When a Fe atom occupying a C lattice site in 3C-silicon carbide (space group F-43m) (defect charge +3, spin moment 3 μB, off-center Fe in a vacancy-interstitial-like configuration) is calculated with HSE06 (partly with r2SCAN force constants) + T-matrix (remark: not checked against measurements; the defect's scattering is probably a little low; a charged defect's resonance can depend on the cell's size; leaves out scattering by the defect's spin or reorientation; from a small supercell, whose images affect the defect strongly), the ν_res, lowest resonant scattering frequency of phonons, sharp or broad, from phase shifts is 4.0 THz.
When a Cl atom occupying a N lattice site in zinc-blende boron nitride (charge state +2) is calculated with PBEsol (partly with r2SCAN force constants) + T-matrix (remark: not checked against measurements; the defect's scattering is probably a little low; a charged defect's resonance can depend on the cell's size; from a small supercell, whose images affect the defect strongly), the ν_res, lowest resonant scattering frequency of phonons, sharp or broad, from phase shifts is 12 THz.
When a Gd atom occupying a Ga lattice site in beta-gallium oxide (charge-neutral, on the Ga(oct) sublattice) is calculated with HSE06 (partly with r2SCAN force constants) + T-matrix (remark: not checked against measurements), the ν_res, lowest resonant scattering frequency of phonons, sharp or broad, from phase shifts is 2.0 THz.